Calculated properties

Calculations on a Mn_Cd center (site 2 of 4) in Mg2Cd4S5Se (Cm) (1 in every 12 substituted) with HSE06 yield a calculated widest gap in the density of states around E_F of 2.624 eV, a calculated energy gap between occupied and unoccupied states of 2.624 eV, a net spin magnetic moment per cell of 5 μ_B and a maximum local spin moment of 4.484 μ_B.
With HSE06, we obtain for a (0001) film of MgGa2 (about 10 Å thick) an electron work function of 4.47 eV.
With optB88-vdW, we obtain for a Rb-for-K substitution (site 2 of 2) in K2PbHgCl6 (R3) (on 1 of 6 sublattice sites) (remark: doubtful: it includes the strain energy of another functional's geometry) a ΔE_sub of -0.07 eV.
With r2SCAN, we obtain for Hf2ZrNbN4 (I-4m2) a density of electronic states g(E) within roughly 0.4 eV on either side of the Fermi level of 0.367 states/eV per atom.